With HISS, we obtain for La substituting for Sr in Sr2CaAg2 (P4/mbm) (1 in 12) a density of states within about 0.4 eV of the Fermi energy of 0.607 states/eV per atom.

Calculations on a neutral native Ti interstitial in Cs2NaTiF6 (Fm-3m, no. 225) (30-atom simulation cell) with PBEsol yield a largest atomic shift in the host crystal of 1.068 Å.

Calculations on In3Ga2PSb4(100) (Imm2, no. 44) (8.8-Å-thick slab) with WC (remark: doubtful: it includes the strain energy of another functional's geometry) yield a surface energy γ of 0.5 J/m2.

With r2SCAN, we obtain for Cu-site Pd (site 2 of 2) in La2Cu3Ga (Fmmm, no. 69) (doped with 16.7% palladium) a lattice parameter a of 7.959 Å, a lattice parameter b of 8.693 Å, a lattice constant c of 15.11 Å, a ⟨d_NN⟩ (dopant site, 3-fold coordination) of 2.583 Å and a ΔV/V (per-atom volumes) of 0.710 %.

Calculations on B-site Cd in zinc-blende BN (1 in every 27 substituted) with r2SCAN yield a total spin magnetic moment of the cell of 1 μ_B and a largest on-site spin moment of 0.128 μ_B.

With r2SCAN, we obtain for Al substituting for W (12-fold site) in W (Pm-3n) (1 in 32) a lattice parameter a of 5.045 Å, a ⟨d_NN⟩ (dopant site, 12-fold coordination) of 2.806 Å and a ΔV/V (per-atom volumes) of -0.489 %.

With HSE06, we obtain for the (100) surface of CaYSe2F (P4/nmm) (7.9 Å film) an ionisation energy of 5.4 eV.

Calculations on a film, in (001) orientation, of Hf2PtAu (thickness t ≈ 13 Å (ordered-cell indices), Ti substitution at the outermost Hf sites) with r2SCAN (remark: doubtful) yield a work function Φ of 3.7 eV.

Calculations on a neutral missing Ta atom in TaMo4 (I4/mmm, no. 139) (Ta-rich case, periodic cell with 25 atoms) with PBEsol yield a formation enthalpy of 4.5 eV.

Calculations on N-site O (site 6 of 7) in Hf5ZrVN7 (R3m, no. 160) (doped with 4.76% oxygen) with r2SCAN (remark: doubtful) yield a ΔV/V (per-atom volumes) of 1.225 %.

Calculations on Sb-site Si in GaSb (1 in every 16 substituted) with LAK (remark: doubtful: it includes the strain energy of another functional's geometry) yield a substitution energy of 1.0 eV.

With r2SCAN, we obtain for CsK2OsO4 (I-4m2) a density of states within about 0.2 eV of the Fermi energy of 0.671 states/eV per atom, a DOS spin polarization near E_F of 100 % and a largest on-site spin moment of 0.467 μ_B.

With PBEsol, we obtain for Ir-site Fe in ZnIrF6 (R-3, no. 148) (1 in every 4 substituted) a substitution energy of -2.8 eV.

With r2SCAN, we obtain for the (010) surface of Sr2Bi2O2S3 (C2/m) (4.0 Å film) an ionisation energy of 5.5 eV.

With r2SCAN, we obtain for Ag4Al3 (Cm, no. 8) a shortest interatomic distance d_min of 2.732 Å.

With PBEsol, we obtain for TaNb6Co6 (R-3m, no. 166) (remark: without LO-TO splitting) a top zone-centre optical mode of 310 1/cm.

Calculations on monoclinic V6C5 (C2/m) with LDA yield a density of states within about 0.4 eV of the Fermi energy of 0.478 states/eV per atom.

Calculations on SrAgCrTe3(001) (P21/m, no. 11) (9.4-Å-thick slab) with r2SCAN+rVV10 yield a surface energy γ of 0.5 J/m2.

With r2SCAN, we obtain for Fe2Ni7(0001) (P-31m, no. 162) (6.0-Å-thick slab) a work function Φ of 4.8 eV.

Calculations on Hf2ZrN (Pnna, no. 52) with PET-MAD-S 1.6 (machine-learned potential) (remark: without LO-TO splitting) yield a top zone-centre optical mode of 514 1/cm.

Calculations on BaCu2Al(11-20) (R-3m, no. 166) (12.8-Å-thick slab) with r2SCAN+SOC yield a work function Φ of 2.9 eV.

With HSE03, we obtain for Mg-site Ag in MgCuIn4 (I4/mcm, no. 140) (1 in every 4 substituted) (remark: doubtful) a density of states within about 0.4 eV of the Fermi energy of 0.304 states/eV per atom.

With PET-OMAD-S (machine-learned potential), we obtain for Hg2Zn2SeTe3 (P3m1, no. 156) a VRH shear modulus G of 16.88 GPa, a polycrystalline Young's modulus (Hill) of 45.10 GPa, an elastic modulus C11 of 68.67 GPa, an elastic modulus C12 of 38.74 GPa, an elastic modulus C13 of 27.04 GPa and an elastic modulus C33 of 90.47 GPa.

Calculations on MgAg2MnO4 (P2/m, no. 10) with r2SCAN yield a lattice parameter a of 5.184 Å, a lattice parameter b of 2.961 Å and a lattice constant c of 6.405 Å.